Computed values

1. K3CuMg2Cl9 [C2/m]: r2SCAN electron mass (along b) 2.0 m_e, electron mass (at 12° from the normal to the bc plane) 9.7 m_e, electron mass (at 12° from c) 16 m_e
2. HfInRbF6 [P-31c]: r2SCAN electron mass (in the ab plane) 3.2 m_e, electron mass (along c) 0.26 m_e
3. Cs3CdBr5 [I4/mcm]: r2SCAN+rVV10 electron mass (in the ab plane) 0.53 m_e, electron mass (along c) 0.47 m_e
4. Cd2PbK2Te4 [C2/m]: r2SCAN+rVV10 electron mass (along b) 0.21 m_e, electron mass (at 6° from a) 0.34 m_e, electron mass (at 6° from the normal to the ab plane) 0.88 m_e
5. ULa3O6Cl3 [P6_3/m]: r2SCAN electron mass (in the ab plane) 9.1 m_e, electron mass (along c) 6.8 m_e
6. RhGeTe [P2_1]: r2SCAN electron mass (along c) 0.48 m_e, electron mass (normal to the bc plane) 1.1 m_e, electron mass (along b) 3.2 m_e
7. CdI2-type manganese iodide: r2SCAN+U+rVV10 electron mass (in the ab plane) 0.78 m_e
8. CdMgYbP2 [P3m1]: r2SCAN electron mass (in the ab plane) 0.23 m_e, electron mass (along c) 1.5 m_e